intergranular diffusion of H along the Σ5 (210)[001] symmetrical tilt boundary in fcc Rh; RPBE (remark: the same calculation in r2SCAN missed its lab check); H interstitial migration barrier along [001] 0.29 eV; H interstitial migration barrier along [1$\bar{2}$0] 0.36 eV
H hopping along the Rh/TiN coincidence interface (Rh(111) ∥ TiN(111), N-terminated), matched at 16:13 surface cells, rotated by 13.9°, TiN strained by -0.4% and -0.4%; r²SCAN (remark: this method missed its lab check; an idealized interface); H interstitial migration barrier along [$\bar{1}$01] 0.32 eV; H interstitial migration barrier along [1$\bar{2}$1] 0.32 eV